clean (110) facet of W, HfCl4 adsorbed on a full inhibitor layer of methanesulfonic acid (bound by MeSO3H → CH3SO3* + ½ H2; 6.1 per nm²), 1.48 nm² periodic slab model | transition-state theory on r²SCAN+rVV10 (remark: not checked against measurements; with estimated vibrations) | Arrhenius activation energy for molecular desorption (250 °C): 1.04 eV | lg(A/s⁻¹) for desorption of the undissociated molecule, T = 250 °C: 18.3 | log10 of the rate coefficient for molecular desorption in s⁻¹ at 150 °C: 5.9 | log10 of the rate coefficient for molecular desorption in s⁻¹ at 250 °C: 8.3 | log10 of the rate coefficient for molecular desorption in s⁻¹ at 350 °C: 9.9
amorphous Si₃N₄ surface with 4.3 NH₂ nm⁻² and 4.3 NH nm⁻², HfCl4 adsorbed on a full inhibitor layer of acetic acid (bound by AcOH + NH2* → C2H3O2* + NH3; 4.3 per nm²), less one molecule per cell,, 1.16 nm² periodic slab model | transition-state theory on HSE06-D3(BJ)//r²SCAN+rVV10 (remark: not checked against measurements; one patch of a glass that a learned potential made; the slab has a lower form; with estimated vibrations) | Arrhenius activation energy for molecular desorption (250 °C): 2.19 eV | log10 of the rate coefficient for molecular desorption in s⁻¹ at 150 °C: -9.1 | log10 of the rate coefficient for molecular desorption in s⁻¹ at 250 °C: -4.1 | log10 of the rate coefficient for molecular desorption in s⁻¹ at 350 °C: -0.7
methylated amorphous SiO2 (a model of SiOCH), with 2.8 Si-CH3 and 1.4 OH per nm², (ethylcyclopentadienyl)(pyrrolyl)ruthenium adsorbed on a full inhibitor layer of bis(dimethylamino)dimethylsilane (bound by SiMe2(NMe2)2 + H* → SiC4H12N* + C2H7N; 0.7 per nm²), 1.45 nm² cell | transition-state theory on optB88-vdW//r²SCAN+rVV10 (remark: not checked against measurements; one patch of a glass that a learned potential made; the slab may have a lower form; with estimated vibrations) | Arrhenius activation energy for molecular desorption (250 °C): 0.81 eV | log10 of the rate coefficient for molecular desorption in s⁻¹ at 150 °C: 8.2 | log10 of the rate coefficient for molecular desorption in s⁻¹ at 250 °C: 10.1 | log10 of the rate coefficient for molecular desorption in s⁻¹ at 350 °C: 11.4
clean TiN(100) surface, bis(cyclopentadienyl)dihydridomolybdenum adsorbed, 1.16 nm² periodic slab model | transition-state theory on r²SCAN+rVV10 (remark: not checked against measurements; crowded by its periodic images; the adsorbed molecule has a nearly broken bond) | Arrhenius activation energy for molecular desorption (250 °C): 2.17 eV | lg(A/s⁻¹) for desorption of the undissociated molecule, T = 250 °C: 18.0 | log10 of the rate coefficient for molecular desorption in s⁻¹ at 150 °C: -7.9 | log10 of the rate coefficient for molecular desorption in s⁻¹ at 250 °C: -2.9 | log10 of the rate coefficient for molecular desorption in s⁻¹ at 350 °C: 0.4 | log10 of the rate coefficient for molecular desorption in s⁻¹ at 450 °C: 2.8
amorphous TiO₂ with 4.1 OH/nm², tetrakis(dimethylamido)hafnium adsorbed on a full inhibitor layer of aniline (bound by aniline + OH* → C6H6N* + H2O; 2.7 per nm²), less one molecule per cell,, 1.46 nm² periodic slab model | transition-state theory on optB88-vdW//r²SCAN+rVV10 (remark: not checked against measurements; one patch of a glass that a learned potential made; with estimated vibrations) | Arrhenius activation energy for molecular desorption (250 °C): 2.35 eV | log10 of the rate coefficient for molecular desorption in s⁻¹ at 150 °C: -5.1 | log10 of the rate coefficient for molecular desorption in s⁻¹ at 250 °C: 0.3 | log10 of the rate coefficient for molecular desorption in s⁻¹ at 350 °C: 3.9
amorphous Al2O3 with 7.2 OH per nm², 1-octanethiol adsorbed, 2.22 nm² cell | transition-state theory on rev-vdW-DF2//r²SCAN+rVV10 (remark: not checked against measurements; one patch of a glass that a learned potential made; the slab has a lower form) | Arrhenius activation energy for molecular desorption (250 °C): 1.05 eV | log10 of the rate coefficient for molecular desorption in s⁻¹ at 150 °C: 6.9 | log10 of the rate coefficient for molecular desorption in s⁻¹ at 250 °C: 9.4 | log10 of the rate coefficient for molecular desorption in s⁻¹ at 350 °C: 11.0 | log10 of the rate coefficient for molecular desorption in s⁻¹ at 450 °C: 12.1
clean (111) facet of Cu, MoO2Cl2 adsorbed on a full inhibitor layer of pyridine (bound by pyridine → C5H4N* + ½ H2; 4.7 per nm²), 1.48 nm² periodic slab model | transition-state theory on optB88-vdW//r²SCAN+rVV10 (remark: not checked against measurements; the adsorbed precursor is ionized, so this holds only at about one per cell; with estimated vibrations) | Arrhenius activation energy for molecular desorption (400 °C): 1.09 eV | log10 of the rate coefficient for molecular desorption in s⁻¹ at 250 °C: 5.9 | log10 of the rate coefficient for molecular desorption in s⁻¹ at 400 °C: 8.3 | log10 of the rate coefficient for molecular desorption in s⁻¹ at 550 °C: 9.8
clean (110) facet of Mo, bis(diethylamino)silane adsorbed on a full inhibitor layer of aniline (bound by aniline → C6H6N* + ½ H2; 2.6 per nm²), less one molecule per cell,, 1.54 nm² periodic slab model | transition-state theory on rev-vdW-DF2//r²SCAN+rVV10 (remark: not checked against measurements; with estimated vibrations) | Arrhenius activation energy for molecular desorption (250 °C): 2.61 eV | log10 of the rate coefficient for molecular desorption in s⁻¹ at 150 °C: -10.8 | log10 of the rate coefficient for molecular desorption in s⁻¹ at 250 °C: -4.9 | log10 of the rate coefficient for molecular desorption in s⁻¹ at 350 °C: -0.8
clean (0001) facet of Ru, (cyclopentadienyl)tris(dimethylamido)hafnium adsorbed on a full inhibitor layer of diethyl sulfide (bound by Et2S → C2H5S* + C2H5*; 2.5 per nm²), less one molecule per cell,, 1.57 nm² periodic slab model | transition-state theory on r²SCAN+rVV10 (remark: not checked against measurements; with estimated vibrations) | Arrhenius activation energy for molecular desorption (250 °C): 1.89 eV | lg(A/s⁻¹) for desorption of the undissociated molecule, T = 250 °C: 23.9 | log10 of the rate coefficient for molecular desorption in s⁻¹ at 150 °C: 1.3 | log10 of the rate coefficient for molecular desorption in s⁻¹ at 250 °C: 5.7 | log10 of the rate coefficient for molecular desorption in s⁻¹ at 350 °C: 8.6
amorphous HfO₂ with 6.7 OH/nm², HfCl4 adsorbed on a full inhibitor layer of butylphosphonic acid (bound by BuPO3H2 + OH* → PC4H10O3* + H2O; 3.3 per nm²), less one molecule per cell,, 1.19 nm² periodic slab model | transition-state theory on rev-vdW-DF2//r²SCAN+rVV10 (remark: not checked against measurements; one patch of a glass that a learned potential made; with estimated vibrations) | Arrhenius activation energy for molecular desorption (250 °C): 1.50 eV | log10 of the rate coefficient for molecular desorption in s⁻¹ at 150 °C: 0.3 | log10 of the rate coefficient for molecular desorption in s⁻¹ at 250 °C: 3.8 | log10 of the rate coefficient for molecular desorption in s⁻¹ at 350 °C: 6.1
clean (001) surface of C54-TiSi₂, tetrakis(dimethylamido)hafnium adsorbed on a full inhibitor layer of trimethoxy(propyl)silane (bound by Si(nPr)(OMe)3 → SiC5H13O2* + CH3O*; 1.3 per nm²), 1.57 nm² periodic slab model | transition-state theory on optB88-vdW//r²SCAN+rVV10 (remark: not checked against measurements; the slab has a lower form; with estimated vibrations) | Arrhenius activation energy for molecular desorption (250 °C): 0.91 eV | log10 of the rate coefficient for molecular desorption in s⁻¹ at 150 °C: 8.3 | log10 of the rate coefficient for molecular desorption in s⁻¹ at 250 °C: 10.3 | log10 of the rate coefficient for molecular desorption in s⁻¹ at 350 °C: 11.7
amorphous Ta₂O₅ with 4.7 OH/nm², (benzene)(1,3-cyclohexadiene)ruthenium adsorbed, 1.27 nm² periodic slab model | transition-state theory on rev-vdW-DF2//r²SCAN+rVV10 (remark: not checked against measurements; one patch of a glass that a learned potential made; the slab has a lower form) | Arrhenius activation energy for molecular desorption (250 °C): 0.94 eV | log10 of the rate coefficient for molecular desorption in s⁻¹ at 150 °C: 6.9 | log10 of the rate coefficient for molecular desorption in s⁻¹ at 250 °C: 9.0 | log10 of the rate coefficient for molecular desorption in s⁻¹ at 350 °C: 10.5 | log10 of the rate coefficient for molecular desorption in s⁻¹ at 450 °C: 11.5